Computed values

Q: What does the study of a defect (r2SCAN, against HSE06's band edges) give for Cu_Be in ordered BeGe0.5Si0.5N2 (space group I-4)?
A: The defect formation energy at mid-gap under the most favorable growth conditions is 2.92 eV.

Task: estimate the r2SCAN+rVV10 result for a neutral Te vacancy in Ag3SnTe3 (space group R-3).
Answer: change in net spin moment caused by a single vacancy 0.00 μB

Q: What does DFT-r2SCAN give for IrSn2 (space group Fm-3m)?
A: The formation enthalpy is -0.30 eV per atom.

Q: What does r2SCAN+U give for Sr8Cu7MgF32 (space group Immm)?
A: The formation enthalpy is -3.19 eV per atom.